- BaAg2SiTe3Se in P1: r2SCAN+SOC (remark: The undoped crystal's own electrons and holes change the coefficient by 10 μV/K or more up to 10¹⁹ per cm³ at 600 K and up to 10¹⁹ at 900 K, and the second set's often at heavier doping and lower temperature too. Those values hang on the gap, and on giving electrons and holes the same relaxation time. r2SCAN usually makes a gap too narrow. HSE06 gives these bands a gap of 0.55 eV) undoped Seebeck coefficient (300 K) 48 μV/K, undoped Seebeck coefficient (600 K) 30 μV/K, undoped Seebeck coefficient (900 K) 24 μV/K